La6Co11Ga3 (I-42m) by r2SCAN+rVV10 => V/N 18.7 A^3/atom
CaB₆ (Pm3̄m), without spin polarization by r2SCAN => mass per unit volume 2.46 g/cc, E_coh 6.06 eV atom⁻¹, density of states at the Fermi level 0.017 per eV per atom; vs experiment: CaB6 (Pm-3m): density 2.49 g/cm³ (298 K)
In₂Ge₂TeSe (R3m) by r2SCAN+rVV10 => enthalpy of formation -0.33 eV atom⁻¹
Bi₂AsS₂ (C2/m) by r2SCAN+rVV10 => enthalpy of formation -0.30 eV atom⁻¹